## monoclinic YO(OH), neutral vacancy on the Y sublattice (VY), Y-rich
r2SCAN results
formation energy: 12.39 eV

## orthorhombic MgGeN2 (Pna21), neutral Ge vacancy, Ge-rich
r2SCAN results
formation energy: 7.82 eV

## Y3NTe3 (P21/c), neutral N vacancy, N-rich
r²SCAN+rVV10 results
formation energy: 4.65 eV

## fluorite HfO2, neutral vacancy on the O sublattice (VO), O-rich
r2SCAN results
remark: Another defect let the crystal relax to a form that is 6 meV per atom lower, so the crystal is unstable at 0 K, and these numbers are for the undistorted form
formation energy: 6.44 eV

## NbO(PO4) (Pna2_1), neutral vacancy on the P sublattice (VP), P-rich
r2SCAN results
formation energy: 11.87 eV

## Zr-Co compound Zr2Co (I4/mcm), neutral vacancy on the Zr sublattice (VZr), Zr-rich
r2SCAN results
remark: ends as Co on Zr's site beside a vacancy of Co
formation energy: 2.71 eV

## In2SeS2 (I4_1md), neutral vacancy on the Se sublattice (VSe), Se-rich
r²SCAN+rVV10 results
formation energy: 1.67 eV

## La-Pt-In compound LaPtIn (P-62m), neutral vacancy on the In sublattice (VIn), In-rich
r2SCAN results
formation energy: 1.80 eV

## Sr2TaO3N (Cmcm), neutral vacancy on the O sublattice (VO), site 4a at 0 0 0, O-rich
r2SCAN results
formation energy: 5.56 eV

## sodium calcium uranium fluoride (Na2CaUF8) (I-4m2), neutral vacancy on the F sublattice (VF), F-rich
r²SCAN+U results
formation energy: 5.22 eV

## Fe5Al6 (Immm), neutral Fe vacancy, site 4i at 0 0 0.31, Fe-rich
r2SCAN results
formation energy: 0.35 eV

## Ti2Ni (Fd-3m), neutral Ni vacancy, Ni-rich
r2SCAN results
formation energy: 1.68 eV

## CaNbO3 (Pnma), neutral Ca vacancy, Ca-rich
r2SCAN results
formation energy: 2.01 eV

## MgNi4Cu (F-43m), neutral Cu vacancy, Cu-rich
r2SCAN results
remark: ends as Ni on Cu's site beside a vacancy of Ni
formation energy: 1.22 eV

## magnesium mercury cadmium telluride (MgHg2CdTe4) (I-42m), neutral vacancy on the Mg sublattice (VMg), Mg-rich
r²SCAN+rVV10 results
formation energy: 3.32 eV

## double perovskite Sr2YRuO6, neutral vacancy on the Y sublattice (VY), Y-rich
r2SCAN results
formation energy: 11.37 eV

## lutetium vanadium oxide (LuVO3) (Pnma), neutral vacancy on the Lu sublattice (v_Lu), Lu-rich
r²SCAN+U results
formation energy: 6.87 eV

## 3R-MoSeS, neutral vacancy on the Se sublattice (VSe), Se-rich
r²SCAN+rVV10 results
formation energy: 2.73 eV

## Ni3PtSi4 (P21/m), neutral Ni vacancy, site 2e at 0.51 0.25 0.9, Ni-rich
r2SCAN results
formation energy: 1.65 eV

## alpha-Ga4GeO8 (C2/m), neutral O vacancy, site 4i at 0.11 0 0.7, O-rich
r2SCAN results
formation energy: 4.17 eV

## Ti-Be compound TiBe12 (I4/mmm), neutral vacancy on the Ti sublattice (VTi), Ti-rich
r2SCAN results
formation energy: 4.46 eV

## yttrium molybdenum oxide (YMo16O44) (P1), neutral vacancy on the Y sublattice (VY), Y-rich
r²SCAN+U results
remark: Another defect let the crystal relax to a form that is 6 meV per atom lower, so the crystal is unstable at 0 K, and these numbers are for the undistorted form
formation energy: 10.66 eV

## Cu3AsS4 (Pmn2_1), neutral vacancy on the S sublattice (VS), site 2a at 0 0.16 0.37, S-rich
r2SCAN results
formation energy: 0.90 eV

## Co5B2P (I4/mcm), neutral B vacancy, B-rich
r2SCAN results
formation energy: 0.82 eV